Compound, Space group, Method, V/N [A^3/atom]
CdZnSe₂, R3m, PET-OMat-S (machine-learned potential), 26.7